With r2SCAN ΔSCF, we obtain for a defect pair of a silicon monovacancy and a fluorine atom occupying an oxygen lattice site in alpha-quartz O₂Si (P3₂21, No. 154) (charge -3, atom: O with 1 Si at 1.54 Å, 1.8 Å from the defect) (remark: such values missed their lab check) a final-state relaxation contribution to the O 1s BE shift from the perfect-lattice value of -0.58 eV.

Calculations on a surface O atom (bonded to H and 2 Zn; accepting an H bond from O; 0.2 Å above the adsorbate-free surface's top heavy atom) beside the adsorbed product of the step O-H* + GaMe3 → O-GaMe2* + CH4 on (0001)-oriented wurtzite-phase ZnO, surface-hydroxylated to 5.6 bridging OH groups/nm² (coverage 0.92 per nm²) with r2SCAN ΔSCF on r2SCAN+rVV10 geometries (remark: its lab check passed, but had no case like this; the slab has an unscreened polarization field; the product may have lower forms) yield a core-hole screening contribution to the O 1s BE shift relative to the substrate signal of 1.04 eV.

With PBEsol ΔSCF on HSE06 geometries, we obtain for an O atom (bonded to 3 Si at 1.82 to 1.83 Å; 5.0 Å from the defect's centre; 3.3 Å into the amorphous SiO2 from the interface) at an O vacancy (charge +2; 0.5 Å into the monoclinic HfO2 from the interface) in a stack of monoclinic-phase (001) HfO₂ on top of a-SiO₂ (remark: atoms' shifts narrowly missed their lab check; one small model of the interface; atoms move off their sites) an O 1s chemical shift due to final-state effects, relative to the same atom in the defect-free system of -0.59 eV.